Simulation summary

r2SCAN+rVV10 run on OH-terminated amorphous HfO2 (6.7 OH nm⁻²), reaction [CH3S]* + HfCl4 → Cl* + [CH3S]HfCl3 at a full inhibitor layer of methanethiol (bound by MeSH + OH* → CH3S* + H2O; 3.3 per nm²), less one molecule per cell,, surface cell area 1.19 nm² (remark: not checked against measurements; one patch of a glass that a learned potential made) finished: reaction energy to the fully separated products, referenced to the separated reactants = 0.07 eV